DFT results

O-precovered W(110) (θ_O = 0.5 ML, 2×1, threefold hollows) after F adsorption to a coverage of 10.6 nm⁻² (1.13 nm² cell) was studied in r2SCAN+rVV10 (remark: a rebuilt layer, which a real surface needn't reach), where its mean QTAIM (Bader) atomic charge in the starting surface, surface W subsequently bonded to 1 added F equals 0.53 e, its average Bader charge on surface W atoms with 1 added F, after surface modification equals 0.87 e, its pre-modification mean length of intact back-bonds to O and W at surface W sites that receive 1 added F equals 2.591 Å and its modified-surface average length of uncleaved back bonds to oxygen and tungsten, for surface tungsten bound to 1 of the introduced fluorine atoms equals 2.590 Å.
I/Au(100) with 5.9 I atoms nm⁻² adsorbed on the originally clean surface (1.34 nm² cell) was studied in r2SCAN+rVV10, where its mean QTAIM (Bader) atomic charge in the starting surface, surface Au subsequently bonded to 1 added I equals -0.05 e, its average Bader charge on surface Au atoms with 1 added I, after surface modification equals 0.04 e, its average initial length of the Au–Au back bonds left unbroken by the modification, for surface Au atoms that bond to 1 added I equals 2.891 Å and its dbb(Au–Au), mean over intact back bonds, after modification, surface Au bonded to 1 added I equals 2.900 Å.
Within r2SCAN+rVV10, 0.5 S-for-O substitutions per nm² on initially bare bixbyite Y2O3(111) (1.94 nm² cell) is found to have a mean QTAIM (Bader) atomic charge in the starting surface, surface Y subsequently bonded to 1 added S of 2.20 e, an average Bader charge on surface Y atoms with 1 added S, after surface modification of 2.16 e, an average initial length of the Y–O back bonds left unbroken by the modification, for surface Y atoms that bond to 1 added S of 2.297 Å and a final mean length of surviving Y–O back bonds at surface Y coordinated by 1 added S of 2.281 Å.
Within r2SCAN+rVV10, initially bare monoclinic WO3(001), after replacing 2.8 O per nm² by S (1.08 nm² cell) is found to have a mean QTAIM (Bader) atomic charge in the starting surface, surface W subsequently bonded to 1 added S of 3.12 e, an average Bader charge on surface W atoms with 1 added S, after surface modification of 2.80 e, an average initial length of the W–O back bonds left unbroken by the modification, for surface W atoms that bond to 1 added S of 2.007 Å and a final mean length of surviving W–O back bonds at surface W coordinated by 1 added S of 2.010 Å.
Within r2SCAN+rVV10, the β-Si3N4(0001) surface with OH and NH densities of 6.0 and 6.0 per nm², after 4.0 HCl per nm² were adsorbed (1.50 nm² cell) (remark: a rebuilt layer, which a real surface needn't reach; the starting surface has a lower form) is found to have an average Bader atomic charge before the modification, for lifted surface N bonded to 3 of the added H of -2.01 e and a mean Bader charge of lifted surface N bonded to 3 H from the added atoms, after modification of -1.13 e.
initially bare Nb(110), after adsorbing 1.1 S per nm² (0.92 nm² cell) was studied in r2SCAN+rVV10, where its mean QTAIM (Bader) atomic charge in the starting surface, surface Nb subsequently bonded to 1 added S equals -0.10 e, its average Bader charge on surface Nb atoms with 1 added S, after surface modification equals 0.22 e, its average initial length of the Nb–Nb back bonds left unbroken by the modification, for surface Nb atoms that bond to 1 added S equals 2.827 Å and its dbb(Nb–Nb), mean over intact back bonds, after modification, surface Nb bonded to 1 added S equals 2.853 Å.
Within r2SCAN+rVV10, hydroxylated α-Al2O3(0001) (15.3 nm⁻² bridging OH) with 10.2 nm⁻² of the OH exchanged for Br (1.37 nm² cell) (remark: a rebuilt layer, which a real surface needn't reach) is found to have an average Bader atomic charge before the modification, for lifted surface Al bonded to 3 of the added Br of 2.60 e and a mean Bader charge of lifted surface Al bonded to 3 Br from the added atoms, after modification of 2.44 e.
initially bare Si(111)-(2×2) adatom–rest-atom surface after adsorption of 2.0 HF per nm² (1.53 nm² cell) was studied in r2SCAN+rVV10 (remark: a rebuilt layer, which a real surface needn't reach), where its mean QTAIM (Bader) atomic charge in the starting surface, surface Si subsequently bonded to 1 added F equals 0.13 e, its average Bader charge on surface Si atoms with 1 added F, after surface modification equals 0.93 e, its average initial length of the Si–Si back bonds left unbroken by the modification, for surface Si atoms that bond to 1 added F equals 2.458 Å and its dbb(Si–Si), mean over intact back bonds, after modification, surface Si bonded to 1 added F equals 2.463 Å.
Within r2SCAN+rVV10, a rearranged form of α-cristobalite SiO2(101) with NH2, after adsorbing 2.5 HF per nm² (1.63 nm² cell) (remark: the surface is metastable, as it has a lower form) is found to have a mean QTAIM (Bader) atomic charge in the starting surface, surface N subsequently bonded to 1 added H of -1.61 e and an average Bader charge on surface N atoms with 1 added H, after surface modification of -1.11 e.
amorphous Si2N2O whose surface holds 1.7 NH2, 3.4 OH and 3.4 NH per nm², following adsorption of 3.4 HF per nm² (1.18 nm² cell) was studied in r2SCAN+rVV10 (remark: a rebuilt layer, which a real surface needn't reach; one patch of a glass that a learned potential made; the starting surface has a lower form), where its average Bader atomic charge before the modification, for lifted surface Si bonded to 1 of the added F equals 3.25 e and its mean Bader charge of lifted surface Si bonded to 1 F from the added atoms, after modification equals 3.30 e.